Calculated properties

Task: estimate the r2SCAN result for beta-bismuth arsenate (-1.5% biaxial strain in (110), no Poisson relaxation).
Answer: strain energy 6.014 meV per atom and average in-plane stress (σxx + σyy)/2 (tensile > 0) -5.278 GPa

Q: What does PBEsol give for Mg2Si (space group Fm-3m) (+1% biaxial strain in the (001) plane)?
A: The strain energy is 1.722 meV per atom and the average in-plane stress (σxx + σyy)/2 (tensile > 0) is 1.297 GPa.

Task: estimate the PBEsol result for trigonal AlBP2 (space group P3m1) (ε = +1.5% along [1-100], all other strain components zero).
Answer: strain energy 2.115 meV per atom and σ (uniaxial, tension positive) 2.890 GPa

Q: What does GFN1-xTB (tight binding) give for 10H-SiC (space group P3m1) (+0.5% uniaxial strain along [0001])?
A: The strain energy is 0.370 meV per atom and the σ (uniaxial, tension positive) is 2.101 GPa.

Q: What does PET-MAD-S 1.6 (machine-learned potential) give for Hg2SnSiAs4 (space group I-4) (+2% biaxial strain in the (001) plane)?
A: The strain energy is 5.053 meV per atom and the average in-plane stress (σxx + σyy)/2 (tensile > 0) is 1.502 GPa.

Task: estimate the PBEsol result for rhombohedral B5PAsSb3 (space group R3m) ((10-10) plane strained biaxially by +0.75%).
Answer: strain energy 1.598 meV per atom and average in-plane stress (σxx + σyy)/2 (tensile > 0) 2.150 GPa

Task: estimate the PET-OMat-S (machine-learned potential) result for cubic ordered Ga0.75Al0.25N (space group P-43m) ((001) plane strained biaxially by +0.8%).
Answer: strain energy 1.201 meV per atom and average in-plane stress (σxx + σyy)/2 (tensile > 0) 2.079 GPa

Q: What does r2SCAN give for monoclinic RbCdIrBr4Cl2 (space group C2) ((100) plane strained biaxially by +3.6%)?
A: The strain energy is 5.443 meV per atom and the average in-plane stress (σxx + σyy)/2 (tensile > 0) is 0.628 GPa.

Q: What does SCAN+rVV10 give for zinc-blende CdS (space group F-43m) (+1.5% shear strain between [110] and [001])?
A: The strain energy is 0.533 meV per atom and the τ is 0.502 GPa.

Q: What does LDA give for monoclinic CdZn2Te3 (space group Cc) ((001) plane strained biaxially by -0.75%)?
A: The strain energy is 0.985 meV per atom and the average in-plane stress (σxx + σyy)/2 (tensile > 0) is -0.725 GPa.

Q: What does r²SCAN+D3(BJ)-ATM give for monoclinic ZnSeF (space group C2) (+2.4% biaxial strain in (001), no Poisson relaxation)?
A: The strain energy is 4.980 meV per atom and the average in-plane stress (σxx + σyy)/2 (tensile > 0) is 1.562 GPa.

Task: estimate the PBEsol result for tetragonal Ga2AlBN4 (space group P-42m) ((001) plane strained biaxially by +1.5%).
Answer: strain energy 4.416 meV per atom and average in-plane stress (σxx + σyy)/2 (tensile > 0) 4.958 GPa

Q: What does r2SCAN give for Pb2Sn2Se2TeS (space group Cm) (-0.8% uniaxial strain along [010]) (remark: doubtful: the cells may differ in a second way, such as a distortion that only some of them made, so their differences needn't come from the stated change)?
A: The strain energy is 0.808 meV per atom and the σ (uniaxial, tension positive) is -0.543 GPa.

Task: estimate the GAM result for Ga6P2AsSb3 (space group P3m1) (+3.6% uniaxial strain along [0001], other dimensions held).
Answer: strain energy 10.85 meV per atom and σ (uniaxial, tension positive) 3.642 GPa

Q: What does r2SCAN give for A15 V3Pt (space group Pm-3n) (+2.4% biaxial strain in the (001) plane) (remark: doubtful)?
A: The strain energy is 22.13 meV per atom.

Task: estimate the SevenNet-l3i5 (machine-learned potential) result for CdZnSe2 (space group P-4m2) (+2% biaxial strain in the (001) plane, other dimensions held).
Answer: strain energy 6.730 meV per atom and average in-plane stress (σxx + σyy)/2 (tensile > 0) 1.948 GPa